Formula, Space group, Case, Functional, Remark, Result
H-covered 3C-SiC(001)-2×1, -, "band of the bend of SiH bonded to two C and Si (the lower in wavenumber of 2 such; one mode per cell) at the reacting site after the step CH3(g) + H* → CH4(g) (at a surface Si atom), 1.5 nm² cell", r²SCAN+rVV10, "the product may have lower forms; less sure, as it couples to atoms that were held", harmonic frequency 653 cm⁻¹; harmonic frequency with H replaced by D 498 cm⁻¹
gas-phase DI process e⁻ + Fe(CO)5 → 2e⁻ + Fe(CO)4⁺ + CO, -, -, ωB97M-V//ωB97X-D3(BJ), "far from the other functionals; the double hybrid and the other functionals disagree; may be wrong, to judge by measurements; a ground state's spin is unsure", thermodynamic threshold (T = 0 K) 8.29 eV
As-site-doped InAs (F-43m) with 6.6×10²⁰ Ge atoms per cm³ (3.7% of that sublattice), -, "periodic array of neutral dopants, at the undoped r2SCAN+rVV10 lattice, no spin-orbit coupling", LAK on r²SCAN geometries, not checked against measurements, number of delocalised holes introduced per dopant 1
"vacancy-compensated Sc-doped Pca2₁ Hf0.5Zr0.5O2, Sc on 6.25% of cation sites and vacancies on 1.56% of O sites", -, "(111) film at +3% biaxial strain, one quasi-random Hf15Zr15Sc2O63 cell, lowest unconstrained path found for polarization reversal in 32 formula units", DFT (LDA), not checked against measurements, ferroelectric switching energy barrier 13.2 meV per formula unit
the reaction RuCl2(CO)2* → RuCl(CO)2* + Cl* on Ru/Si-terminated CsCl-type RuSi(110), -, -, harmonic transition-state theory on RPBE//rev-vdW-DF2, the saddle has no imaginary mode on a rigid slab, "decadic logarithm of the forward rate coefficient in s⁻¹ at 200 °C 7.2; decadic logarithm of the forward rate coefficient in s⁻¹ at 300 °C 8.3; decadic logarithm of the forward rate coefficient in s⁻¹ at 400 °C 9.0; log₁₀(k_−1/s⁻¹), reverse step, per site with θ = 1 for each reacting adsorbate, T = 300 °C 6.7"
ordered Hf0.5Zr0.5O2, #4, "point defect Cr_{Hf}, an ordered alloy, with the pure elements as reservoirs", r²SCAN with HSE06 band edges, not checked against measurements, formation energy (E_F = E_g/2) 5.25 eV; stable charge state q at midgap E_F -1 e
LaFe4P12, #204, r2SCAN structure, DFT-HSE06, -, ballistic conductance per unit area across the (001) plane 0.160 ×10¹⁵ S/m²; ballistic conductance per unit area across the (110) plane 0.170 ×10¹⁵ S/m²; ballistic conductance per unit area across the (111) plane 0.178 ×10¹⁵ S/m²
the gas-phase dissociative ionization e⁻ + NMe2 → NMe⁺ (rearranged) + CH3 + 2 e⁻, -, parent molecule: dimethylaminyl radical, ωB97M-V//ωB97X-D3(BJ), not checked against measurements, thermodynamic threshold (T = 0 K) 10.65 eV
YPdZn, #62, "r2SCAN structure, axes b < a < c", DFT-HSE06, -, ballistic conductance per unit area across the (111) plane 0.556 ×10¹⁵ S/m²
monoclinic Hf0.5Zr0.5O2 (P21/c) alloyed with Ge at 6.25% of the metal sites, -, "clamped to the polar phase's (111) plane at +2% biaxial strain, in its own lowest orientation, one quasi-random Hf15Zr15Ge2O64 cell", DFT-r2SCAN, not checked against measurements, "min(a_pc, b_pc, c_pc) 4.963 Å; middle pseudocubic lattice parameter 5.168 Å; longest pseudocubic lattice parameter 5.292 Å"
amorphous HfO2 with 6.7 OH per nm², -, "reaction O-H* + MoF6 → O-MoF5* + HF (with that O pulled off the surface), 1.19 nm² cell", r²SCAN+rVV10, this method missed its lab check on barriers; a higher saddle may lie on the way; a lower path may exist; includes a rearrangement of the surface; one patch of a glass that a learned potential made; other bonds change too, ΔE‡ (from the adsorbed state) 1.09 eV
amorphous In-Ga-Zn oxide (In:Ga:Zn = 3:1:2), -, "Ga atom (neighbours O at 1.84, 1.85, 1.86 and 2.03 Å; nearest metal Ga at 2.82 Å; 1.96 Å from the defect) at an O vacancy holding one H (charge 0; as H on metal; the missing O was bonded to 2 In, 1 Ga and 1 Zn; nearest metals Zn at 1.9 Å, Ga at 2.0 Å, In at 2.1 Å, In at 2.2 Å and Ga at 3.7 Å)", DFT-r2SCAN, a learned potential made the glass; it may ionize in a larger cell; this form is never the stable one in HSE06, s-channel spin population in the atom's projector augmented-wave sphere 0.006 electrons; p contribution to the atom's net spin in its projector augmented-wave (PAW) sphere 0.008 electrons; d contribution to the atomic spin moment inside the PAW sphere 0.006 electrons
bare W(100), -, "one impact of a neutral 8 eV He atom, incident along the normal, on a line that passes 1.27 Å from W at the top and 1.01 Å from W 1.5 Å below the top, slab at 0 K", r²SCAN molecular dynamics, "the error in the total energy is over a tenth of the energy lost; one trajectory, not a mean", final kinetic energy of the remaining atoms after 122 fs 0.17 eV; net potential energy gained by the end of the 122 fs simulation 0.22 eV; energy dissipated by the damping representing the surrounding solid by the end of the 122 fs run 0.03 eV
AlBrCl2 adsorbed on Al/Sc-terminated Al3Sc(111), -, -, detailed balance with unit sticking on RPBE//rev-vdW-DF2, the same calculation in rev-vdW-DF2 missed its lab check on binding energies, log10 k_des (s⁻¹) at 200 °C 6.2; log10 k_des (s⁻¹) at 300 °C 8.0; log10 k_des (s⁻¹) at 400 °C 9.1
RuH2(PF3)3 on CO-precovered Ru(0001) (5.7 CO/nm²), -, 1.59 nm² cell, rev-vdW-DF2, -, net atoms-in-molecules (AIM) charge of the adsorbate -0.30 e; ΔΦ (after minus before adsorption) -0.14 eV; largest harmonic frequency of the adsorbed species 1007 cm⁻¹
a free-standing (111) film of 5 cation layers cut from polar orthorhombic (Pca21) ZrO2, -, "polar axis c, with 1 × (O replaced by 2 F) on each face per 46 Å² cell", r²SCAN+rVV10, not checked against measurements, energy of the parent bulk crystal relative to the bulk monoclinic (P21/c) phase 34.8 meV per cation
amorphous SiO2 with 4.1 OH/nm², -, "reaction O-[C3H9Si]* + RuCp2 → O-Ru(C5H5)* + [C3H9Si]C5H5 (RuCp2 = bis(cyclopentadienyl)ruthenium) at a full inhibitor layer of (dimethylamino)trimethylsilane (bound by SiMe3(NMe2) + H* → SiC3H9* + C2H7N; 2.8 per nm²), less one molecule per cell,, 1.45 nm² cell, gas at 10 Pa", transition-state theory on r²SCAN+rVV10, not checked against measurements; a higher saddle may lie on the way; an unconfirmed saddle; one patch of a glass that a learned potential made; the slab has a lower form; with estimated vibrations, "log10 of the net turnover frequency in s⁻¹ at 150 °C, neglecting competing reactions -39.9; log10 of the net turnover frequency in s⁻¹ at 250 °C, neglecting competing reactions -32.5; log10 of the net turnover frequency in s⁻¹ at 350 °C, neglecting competing reactions -27.4"
electron-attachment-induced cleavage of vapor-phase ZrOCl2 into neutral ZrOCl and the atomic chlorine anion, -, -, CCSD(T)//ωB97X-D3(BJ), not checked against measurements, thermodynamic threshold (T = 0 K) 1.55 eV
amorphous indium gallium oxide with an atomic In:Ga ratio of 3:1, -, "O atom (bonded to 4 In; 3.62 Å from the defect) at an O vacancy (charge +2; the missing O was bonded to 3 In and 1 Ga; nearest metals In at 2.2 Å, Ga at 2.3 Å, In at 2.3 Å, In at 2.8 Å and Ga at 3.1 Å)", HSE06 on r²SCAN geometries, "such values missed their lab check; a learned potential made the glass; the sign means little, as η is near 1", ¹⁷O NMR quadrupolar coupling parameter C_Q -2.26 MHz
an isolated pair of neutral Mn and Pd atoms, -, "lowest electronic state found, relative to the separate atoms", scalar-relativistic CCSD(T), not checked against measurements, interatomic potential at 0.7 Å 553.2 eV; interatomic potential at 0.8 Å 317.4 eV; interatomic potential at 0.9 Å 190.1 eV; interatomic potential at 1 Å 116.9 eV; interatomic potential at 1.1 Å 72.39 eV; interatomic potential at 1.2 Å 45.12 eV
hexagonal ZnO (P63mc) in which In substitutes for 2.08% of the Zn (dopant concentration 8.8×10²⁰ cm⁻³), -, "periodic array of neutral dopants, at the undoped r2SCAN lattice, no spin-orbit coupling", TASK on r²SCAN geometries, not checked against measurements, free electrons per dopant 1
"H-doped InGaZnO4 (R3m, 1.56% of O sites, 7.7×10²⁰ cm⁻³)", -, "crystal with Ga and Zn in separate layers, periodic array of neutral dopants, site beside 1 Ga and 3 Zn, at the undoped r2SCAN lattice, no spin-orbit coupling", LAK on r²SCAN geometries, the same calculation in HSE06 missed its lab check, "calculated band gap change of the undoped host at the same electron concentration in a jellium background 0.010 eV; absorption-edge upshift ΔE (undoped host + jellium, same electron concentration n) 0.990 eV; optical effective mass m*_opt of the dopant-free host with as many extra electrons and a uniform neutralizing background 0.393 m_0; unscreened plasma energy ħω_p of the undoped host at the same electron density in jellium 1.64 eV"
reduced-density amorphous InGaZnO4 (ρ = 5.53 g cm⁻³), -, "O atom (bonded to 2 In and 2 Zn; 3.59 Å from the defect) at interstitial H (charge +1; as a hydroxyl; nearest metals Zn at 2.3 Å, Ga at 2.5 Å, In at 2.6 Å, Zn at 2.8 Å and In at 2.9 Å)", DFT-r2SCAN, such values missed their lab check; a learned potential made the glass, ¹⁷O NMR quadrupolar coupling parameter C_Q 3.59 MHz; quadrupolar asymmetry parameter η_Q 0.82
NbP (niobium monophosphide), #109, "isolated [110] wire in vacuum, 0.66 nm in diameter,, 10 atoms per repeat, as Nb5P5", DFT-r2SCAN, this method missed its lab check on elements' work functions; partly reconstructed from the ideal cut, Φ 4.41 eV